Simulation summary

1. reaction Ru(C6H6)(tmm)(g) + 10/3 HCHO(g) → Ru(s) + 5 C2H2(g) + 10/3 CO(g) + 13/3 H2(g), tmm: trimethylenemethane: rev-vdW-DF2 (remark: this method missed its lab check, putting depositions too far uphill) electronic energy of reaction 11.65 eV, thermodynamic driving force as ΔG of reaction at 200 °C, each gas at 1 bar 4.53 eV, thermodynamic driving force as ΔG of reaction at 300 °C, each gas at 1 bar 3.30 eV, thermodynamic driving force as ΔG of reaction at 400 °C, each gas at 1 bar 2.05 eV
2. reaction Mo(N(CH3)2)4(g) + 2 SiH(CH3)3(g) → Mo(s) + 2 Si(CH3)3(N(CH3)2)(g) + 2 HN(CH3)2(g): rev-vdW-DF2 (remark: this method missed its lab check, putting depositions too far uphill) electronic energy of reaction -2.36 eV, thermodynamic driving force as ΔG of reaction at 200 °C, each gas at 1 bar -2.94 eV, thermodynamic driving force as ΔG of reaction at 300 °C, each gas at 1 bar -3.09 eV, thermodynamic driving force as ΔG of reaction at 400 °C, each gas at 1 bar -3.25 eV
3. reaction Ir(acac)3(g) + 9 (CH3)2NNH2(g) → Ir(s) + 9 CH3NCH2(g) + 9 HCN(g) + 6 CO(g) + 39/2 H2(g), acac: acetylacetonate: optB88-vdW//rev-vdW-DF2 (remark: this method missed its lab check, putting depositions too far uphill) electronic energy of reaction 24.02 eV, thermodynamic driving force as ΔG of reaction at 200 °C, each gas at 1 bar -5.04 eV, thermodynamic driving force as ΔG of reaction at 300 °C, each gas at 1 bar -9.89 eV, thermodynamic driving force as ΔG of reaction at 400 °C, each gas at 1 bar -14.78 eV
4. reaction Ir(EtCp)(cod)(g) + 3/2 Al(CH3)2Cl(g) → IrAl(s) + 1/2 AlCl3(g) + cyclo[C(CCH2)CHCHCHCH](g) + 4 C2H4(g) + 1/4 C2H2(g) + 5/2 CH3(g), cod: 1,5-cyclooctadiene: RPBE//rev-vdW-DF2 (remark: this method missed its lab check, putting depositions too far uphill) electronic energy of reaction 6.26 eV, thermodynamic driving force as ΔG of reaction at 200 °C, each gas at 1 bar 1.18 eV, thermodynamic driving force as ΔG of reaction at 300 °C, each gas at 1 bar 0.25 eV, thermodynamic driving force as ΔG of reaction at 400 °C, each gas at 1 bar -0.67 eV
5. reaction 1/2 [RhCl(CO)2]2(g) + HCHO(g) → Rh(s) + 3 CO(g) + 1/2 H2(g) + HCl(g): RPBE//rev-vdW-DF2 (remark: this method missed its lab check, putting depositions too far uphill) electronic energy of reaction 2.01 eV, thermodynamic driving force as ΔG of reaction at 200 °C, each gas at 1 bar -0.22 eV, thermodynamic driving force as ΔG of reaction at 300 °C, each gas at 1 bar -0.62 eV, thermodynamic driving force as ΔG of reaction at 400 °C, each gas at 1 bar -1.03 eV
6. the reaction Co(EtCp)2(g) + 2 SiH2Cl2(g) → CoSi2(s) + 2 cyclo[C(CHCH3)CHCHCHCH](g) + H2(g) + 4 HCl(g): r²SCAN+rVV10//rev-vdW-DF2 (remark: this method missed its lab check, putting depositions too far uphill) electronic energy of reaction 4.08 eV, thermodynamic driving force as ΔG of reaction at 200 °C, each gas at 1 bar 1.17 eV, thermodynamic driving force as ΔG of reaction at 300 °C, each gas at 1 bar 0.64 eV, thermodynamic driving force as ΔG of reaction at 400 °C, each gas at 1 bar 0.10 eV
7. reaction Ni(CO)4(gas) + 2 SiH2I2(gas) ⟶ NiSi2(solid) + 4 CO(gas) + 2 H2(gas) + 2 I2(gas): rev-vdW-DF2 (remark: this method missed its lab check, putting depositions too far uphill) electronic energy of reaction 4.12 eV, thermodynamic driving force as ΔG of reaction at 200 °C, each gas at 1 bar 0.97 eV, thermodynamic driving force as ΔG of reaction at 300 °C, each gas at 1 bar 0.38 eV, thermodynamic driving force as ΔG of reaction at 400 °C, each gas at 1 bar -0.21 eV
8. reaction Mo((CH3)3CN)2(N(CH3)2)2(g) + 2 SiH3CH3(g) → MoSi2(s) + 2 CH3C(CH2)CH3(g) + 2 CH3NCH2(g) + 2 HCN(g) + 7 H2(g): optB88-vdW//rev-vdW-DF2 (remark: this method missed its lab check, putting depositions too far uphill) electronic energy of reaction 6.84 eV, thermodynamic driving force as ΔG of reaction at 200 °C, each gas at 1 bar -0.80 eV, thermodynamic driving force as ΔG of reaction at 300 °C, each gas at 1 bar -2.12 eV, thermodynamic driving force as ΔG of reaction at 400 °C, each gas at 1 bar -3.46 eV